DFT results

ilmenite cadmium metastannate (R3̄); TM; theoretical band gap 1.30 eV [measured: band gap = 3.07 eV (ilmenite)]
MgHfPtZn (F4̄3m), at 15 GPa; LAK; density of states within about 0.2 eV of the Fermi level 0.361 states/eV per atom; mean Fermi velocity 4.357 10⁵ m/s
Cu₂MnZrO₄ (Amm2); HSE (remark: doubtful); theoretical band gap 1.42 eV
AgMnCdAlO₄ (I4̄); mBEEF; largest spin moment on one atom 4.487 μB; energy of mixing from AgCd2AlO4 and AgMn2AlO4 in the I-42m structure -8.861 meV/atom
Ti₂Mo₂S₅Se₃ (P3m1), under +2.25% shear between [112̄0] and [11̄00]; BEEF-vdW; density of states within about 0.4 eV of the Fermi level 0.279 states/eV per atom
K₄ZnSb₂ (R3̄m); PET-MAD-S 1.6 (machine-learned potential); bulk modulus 13 GPa
Ti₂WAl₃ (Cmmm); rev-vdW-DF2; energy of formation -0.29 eV per atom
CsYMgSe₃ (Cmcm); DD-r²SCANH; theoretical band gap 4.24 eV
SrAcGaO₄ (I4mm); r²SCAN+D3(BJ); static permittivity 20.6
Al₃P₂Sb (I4̄m2), (001)-plane biaxial strain: +2%; r²SCAN; energy relative to the unstrained cell 6.643 meV/atom; mean in-plane stress, positive in tension 2.247 GPa
Sn₃Se₄Te₂ (P3̄m1); rev-vdW-DF2 (remark: doubtful: it relaxed to a cell whose proportions differ from the given one's by over 8%); density of states within about 0.2 eV of the Fermi level 0.299 states/eV per atom
Be₂Cd₂SeTe₃ (Amm2); GGA-PBEsol (remark: without LO-TO splitting); top optical phonon 463 cm⁻¹
monoclinic hafnia, under +1.12% shear between [001] and [010]; CHGNet 0.3.0 (machine-learned potential); energy relative to the unstrained cell 0.322 meV/atom; shear stress 0.769 GPa
Li₅CuO₄ (C2/m), (100)-plane biaxial strain: -0.5%; MACE-MPA-0 (machine-learned potential); lowest optical phonon at the zone centre (negative if imaginary) 242.2 cm⁻¹
Au₂In₂SnSb (R3m); HSE; density of states within about 0.2 eV of the Fermi level 0.315 states/eV per atom
SnFBr (C2/m), at 6 GPa; rVV10; theoretical band gap 1.88 eV
YFe₂SiP (I4mm); r²SCAN; density of states within about 0.2 eV of the Fermi level 0.484 states/eV per atom
zinc-blende CdSe (F-43m); GGA-PBEsol; mean lattice thermal conductivity at 300 K 8.834 W/(m K); mean lattice thermal conductivity at 300 K with a single isotope of each element 9.151 W/(m K) [measured: CdSe (hexagonal, P63mc): thermal conductivity = 0.09 W/(cm K)]
ZnO (zinc(II) oxide) (R3m), uniaxial strain ∥ [0001]: +4.5%, transverse dimensions constant; PET-OMat-S (machine-learned potential); energy relative to the unstrained cell 15.66 meV/atom; uniaxial stress, positive in tension 8.920 GPa
Sc₂PdAg (P4/mmm); GGA-PBEsol; lowest optical phonon at the zone centre (negative if imaginary) 88.93 cm⁻¹
In₃AlAs₄ (P3m1); AM05; lowest optical phonon at the zone centre (negative if imaginary) 37.21 cm⁻¹
NaLiZrSe3 (C2/m); HSE (remark: doubtful: it includes the strain energy of another functional's geometry); energy of mixing from Na2ZrSe3 and Li2ZrSe3 in the C2/m structure 4.290 meV/atom
ScSb₃SeTe₅ (Pm); PET-OMat-S+D3(BJ) (machine-learned potential); energy of formation -0.44 eV per atom
Na₂ThP₂ (P3̄m1), uniaxial strain ∥ [0001]: +4.5%, transverse dimensions constant; r²SCAN; mean distance to the nearest neighbour 2.875 Å; shortest distance from P to its first shell of neighbours 2.852 Å; longest distance from P to its first shell of neighbours 3.304 Å